Calculated properties

According to PBE0-D3(BJ), gaseous Nb(NEt2)5 has a shortest Nb-N distance (centre to ligand) of 1.989 Å, a longest Nb-N distance (centre to ligand) of 2.060 Å, an intrinsic atomic orbital charge on the central Nb of 1.48 e and a Bader charge on the central Nb of 2.52 e.
According to ωB97X-D3(BJ), gaseous Nb(NtBu)(NEt2)3 (name: (tert-butylimido)tris(diethylamido)niobium (TBTDEN)) has a shortest Nb-N distance (center to ligand) of 1.750 Å, a longest Nb-N distance (center to ligand) of 2.005 Å, a smallest N-Nb-N angle of 107 degrees and a largest N-Nb-N angle of 112 degrees.
At the PBE0-D3(BJ) level, gaseous Nb((CH3)3CN)(N(CH3)2)3 shows a shortest Nb-N distance (centre to ligand) of 1.763 Å, a longest Nb-N distance (centre to ligand) of 2.015 Å, an intrinsic atomic orbital charge on the central Nb of 1.36 e and a Bader charge on the central Nb of 2.40 e.
According to PBE0-D3(BJ), gaseous Nb(NEtMe)5 has a shortest Nb-N distance (centre to ligand) of 1.980 Å, a longest Nb-N distance (centre to ligand) of 2.043 Å, an intrinsic atomic orbital charge on the central Nb of 1.48 e and a Bader charge on the central Nb of 2.51 e.
According to r2SCAN+rVV10, one Nb adatom on freestanding monolayer h-BN with a ring vacancy of six atoms whose 6 edge atoms each bear one H (at the site of strongest binding) has a shortest Nb-N distance of 2.31 Å.